Within DFT (PBEsol), ordered Al0.5In0.5GaO3 (space group P-3m1) (biaxially strained by +0.75% in the (10-10) plane) (remark: doubtful: it includes the strain energy of another functional's geometry) is found to have a total energy per atom referenced to zero strain of 2.485 meV/atom.

Within EAM (force field), AgAuCu2 (space group Pmm2) (biaxially strained by +1% in the (001) plane) is found to have a total energy per atom referenced to zero strain of 1.439 meV/atom and an average of the two in-plane principal stresses (tension taken as positive) of 1.549 GPa.